extra N atom at an interstitial site in an m-HfO₂(010) stack between TiN(001) electrodes, O-enriched by 3.7 per nm², interface 1, 1.7 Å from the electrode's surface plane, 9.4×10¹³ /cm² | GGA-PBEsol (remark: one site in one model) | Bader electron transfer from the defect to the electrode: -1.16 | Bader charge of the N atom: -1.29 e